Computed values

[DFT-r2SCAN] Pt at the Σ3 (112)[1-10] symmetric tilt grain boundary in fcc Cu, one solute atom per 0.63 nm² (remark: not checked against measurements): segregation energy to the free surface, referenced to a substitutional solute in bulk Cu, without solute migration to another surface site after cleavage (negative favours segregation) = -0.05 eV